First-principles data

[LAK on r²SCAN geometries] amorphous InGaZnO4 generated with a cooling rate of 3 K/ps, O atom (bonded to 1 In and 2 Ga; to 2 In and 2 Ga without the defect; 3.16 Å from the defect) at an O vacancy holding two H (charge 0; as two H on metals; the missing O was bonded to 3 Ga; nearest metals Ga at 1.6 Å, Ga at 2.1 Å, Ga at 2.8 Å, Ga at 2.9 Å and Zn at 3.3 Å) (remark: such values missed their lab check; a learned potential made the glass; includes a lasting rearrangement of the glass): quadrupole coupling C_Q of ¹⁷O = 3.38 MHz